DFT results

* Zr4B2SbS (space group P-6m2): SevenNet-l3i5 (machine-learned potential) G_VRH 61.43 GPa, Young's modulus (Voigt–Reuss–Hill average) 159.4 GPa, elastic stiffness c11 191.3 GPa, elastic stiffness c12 91.23 GPa, elastic stiffness c13 98.99 GPa, elastic stiffness c33 223.7 GPa
* TlBiS2 (space group R3m): DFT-r2SCAN G_VRH 18.24 GPa, Young's modulus (Voigt–Reuss–Hill average) 47.31 GPa, elastic stiffness c11 70.60 GPa, elastic stiffness c12 28.08 GPa, elastic stiffness c13 23.56 GPa
* Cu2HgHfS3Se (space group Cm): PET-OMAD-S (machine-learned potential) G_VRH 13.43 GPa, Young's modulus (Voigt–Reuss–Hill average) 37.96 GPa, Poisson's ratio (Hill) 0.414, longitudinal sound speed in the polycrystalline material 3.701 km s⁻¹, speed of sound (shear waves, polycrystal) 1.420 km s⁻¹, θD from elastic constants 173.1 K
* V3Ru2 (space group C2/m): MACE-MPA-0 (machine-learned potential) G_VRH 94.81 GPa, Young's modulus (Voigt–Reuss–Hill average) 251.8 GPa, Γ-point frequency of the computational cell's topmost phonon branch 272.2 cm^-1, Poisson's ratio (Hill) 0.328, longitudinal sound speed in the polycrystalline material 6.510 km s⁻¹, speed of sound (shear waves, polycrystal) 3.295 km s⁻¹
* CdZnSeTe (space group Pmm2): SevenNet-l3i5 (machine-learned potential) G_VRH 16.46 GPa, Young's modulus (Voigt–Reuss–Hill average) 43.92 GPa, Poisson's ratio (Hill) 0.334, longitudinal sound speed in the polycrystalline material 3.501 km s⁻¹, speed of sound (shear waves, polycrystal) 1.747 km s⁻¹, θD from elastic constants 188.7 K
* Mo4Ru5Ag (space group C2/m): PET-MAD-S 1.6 (machine-learned potential) G_VRH 106.2 GPa, Young's modulus (Voigt–Reuss–Hill average) 277.1 GPa, Poisson's ratio (Hill) 0.305, longitudinal sound speed in the polycrystalline material 5.788 km s⁻¹, speed of sound (shear waves, polycrystal) 3.066 km s⁻¹, θD from elastic constants 416.9 K
* dhcp Pd (space group P63/mmc): MEAM (force field) G_VRH 51.72 GPa, Young's modulus (Voigt–Reuss–Hill average) 142.6 GPa, elastic stiffness c11 277.0 GPa, elastic stiffness c12 170.7 GPa, elastic stiffness c13 144.0 GPa, elastic stiffness c33 289.5 GPa [experiment: Pd (Fm-3m): shear modulus 43 GPa (polycrystal); Pd (fcc, Fm-3m): Young's modulus 117 GPa]
* PdPtFe6 (space group P-6m2): MACE-MPA-0 (machine-learned potential) G_VRH 33.82 GPa, Young's modulus (Voigt–Reuss–Hill average) 94.00 GPa, elastic stiffness c11 184.5 GPa, elastic stiffness c12 136.2 GPa, elastic stiffness c13 96.63 GPa, elastic stiffness c33 254.4 GPa